First-principles data

monoclinic HfO$_2$, pair made of O-site F and Hf-site In, 3-fold Hf-coordinated O site, mean distance 2.08 Å, total magnetic moment 1 μB for q = -1 and 0 μB for q = -2; DD-r2SCAN (remark: one charge is never the lowest (negative U); it has rearranged away from the named sites; one vibration describes it poorly; from an extrapolated curve; such values missed their lab check); S$_{HR}$ in charge state -2, from the geometry of charge state -1: 62
rock-salt MgO, O-site C, net spin moment: 1 μB for charge +3, 2 μB for charge +2, metastable defect configuration for charge +3; HISS (remark: it has rearranged away from the named sites; one charge is never the lowest (negative U); one vibration describes it poorly; such values missed their lab check); S$_{HR}$ in charge state +3, from the geometry of charge state +2: 67; accepting-mode phonon energy ħΩ for charge state +3, along the +3/+2 configuration coordinate: 25 meV; S$_{HR}$ in charge state +2, from the geometry of charge state +3: 79; accepting-mode phonon energy ħΩ for charge state +2, along the +3/+2 configuration coordinate: 30 meV; FWHM at 0 K of the luminescence from electron capture by a centre of charge +3: 0.59 eV
ZrSiO4 (I41/amd), vacancy of O, net spin 0 μB at charge +2 and 1 μB at charge +1; r²SCAN (remark: one charge is never the lowest (negative U); one vibration describes it poorly; such values missed their lab check); S$_{HR}$ in charge state +2, from the geometry of charge state +1: 33; accepting-mode phonon energy ħΩ for charge state +2, along the +2/+1 configuration coordinate: 72 meV; S$_{HR}$ in charge state +1, from the geometry of charge state +2: 35; accepting-mode phonon energy ħΩ for charge state +1, along the +2/+1 configuration coordinate: 45 meV
β-Si$_3$N$_4$ (P6$_3$/m), pair made of Si-site Al and N-site O, 3-fold Si-coordinated N site, mean distance 1.73 Å, total magnetic moment 0 μB for q = 0 and 1 μB for q = -1; DD-r2SCAN (remark: one charge is never the lowest (negative U); one vibration describes it poorly; from an extrapolated curve; such values missed their lab check); S$_{HR}$ in charge state -1, from the geometry of charge state 0: 58
wurtzite ZnO (P63mc), P on O's site, net spin 0 μB at charge +3 and 1 μB at charge +2, in a metastable form at charge +3; DD-r2SCAN (remark: the same atoms are lower as another defect; a lower electronic state was found; it has rearranged away from the named sites; one charge is never the lowest (negative U); one vibration describes it poorly; from an extrapolated curve; such values missed their lab check); S$_{HR}$ in charge state +2, from the geometry of charge state +3: 60
Si-I, pair made of substitutional Bi and substitutional Sb, spin state with total moment 1 μB for defect charge +1 and 0 μB for defect charge 0; r²SCAN (remark: it has rearranged away from the named sites; the pair isn't bound at some charges; one vibration describes it poorly; from an extrapolated curve; such values missed their lab check); S$_{HR}$ in charge state 0, from the geometry of charge state +1: 16
monoclinic ZrO$_2$, N at an interstitial site, net spin moment: 0 μB for charge +1, 1 μB for charge 0, metastable defect configuration for charge +1; HISS (remark: a lower electronic state was found; one charge is never the lowest (negative U); one vibration describes it poorly; such values missed their lab check); S$_{HR}$ in charge state +1, from the geometry of charge state 0: 43; accepting-mode phonon energy ħΩ for charge state +1, along the +1/0 configuration coordinate: 52 meV; accepting-mode phonon energy ħΩ for charge state 0, along the +1/0 configuration coordinate: 37 meV
bixbyite Y$_2$O$_3$, Y-site Ni, yttrium site having 6 oxygen neighbours, mean distance 2.28 Å, excess of spin-up over spin-down worth 2 μB at charge -1 and 1 μB at charge -2, charge -1 relaxed to a metastable form; HSE (remark: one vibration describes it poorly; such values missed their lab check); S$_{HR}$ in charge state -1, from the geometry of charge state -2: 76; accepting-mode phonon energy ħΩ for charge state -1, along the -1/-2 configuration coordinate: 18 meV; S$_{HR}$ in charge state -2, from the geometry of charge state -1: 69; accepting-mode phonon energy ħΩ for charge state -2, along the -1/-2 configuration coordinate: 21 meV
monoclinic Ga$_2$O$_3$, pair made of Ga-site Al and a vacant O site, CN(O site) = 3 Ga at 1.91 Å on average, CN(Ga site) = 6 O at 2.00 Å on average, total moment 0 μ_B in the +2 charge state and 1 μ_B in the +1 charge state, using the metastable structure of the +2 charge state; DD-r2SCAN (remark: one charge is never the lowest (negative U); the pair isn't bound at some charges; one vibration describes it poorly; from an extrapolated curve; such values missed their lab check); S$_{HR}$ in charge state +1, from the geometry of charge state +2: 90
zinc-blende GaAs, pair made of Ga-site Be and a vacant As site, spin state with total moment 1 μB for defect charge -1 and 0 μB for defect charge -2; DD-r2SCAN (remark: one charge is never the lowest (negative U); the pair isn't bound at some charges; one vibration describes it poorly; such values missed their lab check); S$_{HR}$ in charge state -1, from the geometry of charge state -2: 45; accepting-mode phonon energy ħΩ for charge state -1, along the -1/-2 configuration coordinate: 9 meV; S$_{HR}$ in charge state -2, from the geometry of charge state -1: 38; accepting-mode phonon energy ħΩ for charge state -2, along the -1/-2 configuration coordinate: 13 meV; FWHM at 0 K of the luminescence from hole capture by a centre of charge -2: 0.12 eV
ordered Hf$_{0.5}$Zr$_{0.5}$O$_2$ (Pc), pair made of a vacant O site and a vacant Zr site, at an O site coordinated by 1 Hf and 2 Zr (mean distance 2.11 Å), magnetic moment 0 μB in charge state 0 and 1 μB in charge state -1; HISS (remark: one charge is never the lowest (negative U); one vibration describes it poorly; from an extrapolated curve; such values missed their lab check); S$_{HR}$ in charge state 0, from the geometry of charge state -1: 41
2H-AlN, pair made of Al-site Zn and H at an interstitial site, net spin moment: 0 μB for charge 0, 1 μB for charge -1, metastable defect configuration for charge 0; HISS (remark: one charge is never the lowest (negative U); one vibration describes it poorly; such values missed their lab check); S$_{HR}$ in charge state 0, from the geometry of charge state -1: 77; accepting-mode phonon energy ħΩ for charge state 0, along the 0/-1 configuration coordinate: 60 meV; accepting-mode phonon energy ħΩ for charge state -1, along the 0/-1 configuration coordinate: 49 meV; FWHM at 0 K of the luminescence from hole capture by a centre of charge -1: 0.49 eV
α-Al$_2$O$_3$, Fe at an interstitial site, spin state with total moment 1 μB for defect charge -1 and 2 μB for defect charge -2; HSE (remark: one charge is never the lowest (negative U); the spin is unsure; a lower electronic state was found; one vibration describes it poorly; from an extrapolated curve; such values missed their lab check); S$_{HR}$ in charge state -2, from the geometry of charge state -1: 56
quartz (SiO$_2$) (P3$_2$21), pair made of O-site F and Si-site Hf, net spin moment: 0 μB for charge +1, 1 μB for charge 0, metastable defect configuration for charge +1; HSE (remark: it has rearranged away from the named sites; one charge is never the lowest (negative U); one vibration describes it poorly; from an extrapolated curve; such values missed their lab check); S$_{HR}$ in charge state 0, from the geometry of charge state +1: 110
3C-SiC (F-43m), F on C's site, net spin 1 μB at charge +2 and 0 μB at charge +1; HISS (remark: one vibration describes it poorly; such values missed their lab check); S$_{HR}$ in charge state +2, from the geometry of charge state +1: 41; accepting-mode phonon energy ħΩ for charge state +2, along the +2/+1 configuration coordinate: 28 meV; S$_{HR}$ in charge state +1, from the geometry of charge state +2: 15; accepting-mode phonon energy ħΩ for charge state +1, along the +2/+1 configuration coordinate: 37 meV
InGaZnO$_4$ (indium gallium zinc oxide) (P2/m), pair made of an O interstitial and an O interstitial, cation-ordered cell, M = 0 μB at charge +2, M = 1 μB at charge +1, metastable structure in charge state +2; DD-r2SCAN (remark: a lower electronic state was found; one charge is never the lowest (negative U); the pair isn't bound at some charges; one vibration describes it poorly; such values missed their lab check); S$_{HR}$ in charge state +2, from the geometry of charge state +1: 39; accepting-mode phonon energy ħΩ for charge state +2, along the +2/+1 configuration coordinate: 34 meV; accepting-mode phonon energy ħΩ for charge state +1, along the +2/+1 configuration coordinate: 36 meV